Computed values

1. rhombohedral ZnHgO2 (01-12) [R-3m, no. 166]: r2SCAN meta-GGA surface energy σ 0.38 J m⁻²
2. monoclinic IrIn2O5 [C2/m, no. 12]: r2SCAN meta-GGA calculated density 8.57 g cm⁻³, decomposition energy (negative if stable) 92 meV atom⁻¹, cohesive energy Ec 4.69 eV per atom, Fermi-level density of states 0.18 per eV per atom
3. NaBaAlWO6 [P63mc]: r2SCAN meta-GGA modulus of rigidity 67 GPa, modulus of elasticity 170 GPa
4. monoclinic Ti2GeSi [P2_1/m, no. 11]: r2SCAN meta-GGA calculated density 5.32 g cm⁻³, decomposition energy (negative if stable) 15 meV atom⁻¹, cohesive energy Ec 5.19 eV per atom, Fermi-level density of states 0.24 per eV per atom
5. orthorhombic AlPt5Li2 [Pbam, no. 55]: r2SCAN meta-GGA calculated energy gap 0.00 eV
6. rhombohedral RuFe3ZrSc [R3m, no. 160], double counting: fixed, bands: r2scan, kelvin: 600: r2SCAN+DMFT at 600 K with a fixed double counting, paramagnetic Eg (DMFT, paramagnetic) 0.0 eV, largest long-lived local moment along one axis in paramagnetic DMFT 0.77 μ_B, largest instantaneous local magnetic moment along one axis from DMFT 1.94 μ_B
7. rhombohedral boron carbide [R-3m, no. 166]: SCAN ΔHf 1.08 eV per atom; vs experiment: B4C (rhombohedral, R-3m): formation enthalpy = -72 kJ/mol (298 K)
8. triclinic Mn2LiO3 [P-1, no. 2]: r2SCANh energy gap at the r²SCANh level 1.30 eV, ΔEg (smallest vertical gap minus band gap, r²SCANh) 0.08 eV
9. triclinic Al3BiO6 [P-1, no. 2]: r2SCAN+rVV10 magnetic moment per atom 0.00 Bohr magnetons per atom
10. orthorhombic FeLu [Cmcm, no. 63], double counting: fixed, bands: r2scan, kelvin: 600: r2SCAN+DMFT at 600 K with a fixed double counting, paramagnetic Eg (DMFT, paramagnetic) 0.0 eV
11. monoclinic W2TaN5 [C2/m, no. 12]: r2SCAN meta-GGA calculated density 10.93 g cm⁻³, decomposition energy (negative if stable) 144 meV atom⁻¹, cohesive energy Ec 6.61 eV per atom, Fermi-level density of states 0.23 per eV per atom
12. rhombohedral silver niobate [R-3, no. 148]: r2SCAN meta-GGA modulus of rigidity 19 GPa, modulus of elasticity 54 GPa
13. Rb7Li5Cd3Mn2Fe2Se14 [Cm]: r2SCAN+rVV10 E(lowest collinear) − E(spin spiral) 3.1 meV per magnetic atom, spin-spiral rotation angle per unit length 367 ° per nm, modulation period of the spiral spin structure 10 Å, canting angle from collinear alignment of the spin spiral's closest spins that rotate relative to each other 77 degrees
14. orthorhombic Hf3YN3 [Pnnm, no. 58]: r2SCAN meta-GGA ΔHf -1.68 eV per atom
15. rhombohedral Mo6TiSe6S2 [R-3, no. 148]: r2SCAN meta-GGA modulus of rigidity 36 GPa, modulus of elasticity 93 GPa
16. rhombohedral RhCrO3 [R3c, no. 161]: r2SCAN+U average volume per atom 10.2 A^3/atom